tetragonal TaGeSi (I4mm) (+2% [110] uniaxial strain) was studied in PET-OMat-S (machine-learned potential), where its strain energy equals 6.133 meV/atom and its uniaxial stress (+ tensile, − compressive) equals 6.104 GPa. Nb4AlN5 (C2/m) (-2% biaxial strain in the (100) plane) was studied in PBE (remark: doubtful), where its strain energy equals 9.440 meV/atom. Within PBE, ReO3-type WO₃ (biaxially strained by -1% in the (001) plane) is found to have a strain energy of 6.684 meV/atom and a mean biaxial stress (tension positive) of -6.983 GPa. Within rigid-ion Morse (force field), rhombohedral ScAlO₃ (R32) (+1.5% [0001] uniaxial strain) is found to have a strain energy of 2.064 meV/atom and a uniaxial stress (+ tensile, − compressive) of 4.388 GPa. rhombohedral ZnSnN₂ (R3m) ((0001) in-plane biaxial strain of +2%, no out-of-plane cell relaxation) was studied in LDA, where its strain energy equals 11.91 meV/atom and its mean biaxial stress (tension positive) equals 7.025 GPa. Within MACE-MPA-0+D3(BJ) (machine-learned potential), orthorhombic HfTi₃O₈ (Immm) (+1% [010] uniaxial strain) is found to have a strain energy of 1.313 meV/atom and a uniaxial stress (+ tensile, − compressive) of 3.791 GPa. Within CHGNet 0.3.0 (machine-learned potential), fluorite-type SrCl2 (Fm-3m) (+2% biaxial strain in the (001) plane) is found to have a strain energy of 4.262 meV/atom and a mean biaxial stress (tension positive) of 1.097 GPa. Within SevenNet-0 (machine-learned potential), monoclinic LaYTa₂O₈ (C2) (biaxially strained by +1.5% in the (001) plane) is found to have a strain energy of 3.139 meV/atom and a mean biaxial stress (tension positive) of 2.376 GPa. t-HfO₂ (biaxially strained by +1.5% in the (110) plane) was studied in PET-OMat-S (machine-learned potential), where its strain energy equals 5.876 meV/atom and its mean biaxial stress (tension positive) equals 5.311 GPa. Ga3Al2P3As2 (R3m) (+3% shear strain between [0001] and [1-100]) was studied in PET-OMAD-S+D3(BJ) (machine-learned potential), where its strain energy equals 2.101 meV/atom and its shear component of the stress tensor equals 1.067 GPa. monoclinic RuO₄ (C2/c) (biaxially strained by +0.75% in the (100) plane) was studied in r2SCAN+D3(BJ), where its strain energy equals -0.077 meV/atom and its mean biaxial stress (tension positive) equals 0.226 GPa. Within EAM (force field), trigonal CoFe (P3̄m1) (biaxially strained by -1% in the (101̄0) plane) is found to have a strain energy of 1.356 meV/atom and a mean biaxial stress (tension positive) of -1.998 GPa. trigonal Hg₂SSe (P3m1) (+1.5% [0001] uniaxial strain) was studied in rev-vdW-DF2, where its strain energy equals 1.050 meV/atom and its uniaxial stress (+ tensile, − compressive) equals 0.803 GPa. L11 CoPt (-3% [0001] uniaxial strain) was studied in SevenNet-0 (machine-learned potential), where its strain energy equals 9.439 meV/atom and its uniaxial stress (+ tensile, − compressive) equals -7.066 GPa. Within PET-MAD-S 1.6 (machine-learned potential), monoclinic MgZnO₂ (C2/m) (biaxially strained by +3% in the (001) plane) is found to have a strain energy of 15.18 meV/atom and a mean biaxial stress (tension positive) of 7.929 GPa. YScGaN3 (P3m1) (+1.5% biaxial strain in the (0001) plane) was studied in PET-OMat-S+D3(BJ) (machine-learned potential), where its strain energy equals 6.787 meV/atom and its mean biaxial stress (tension positive) equals 5.977 GPa.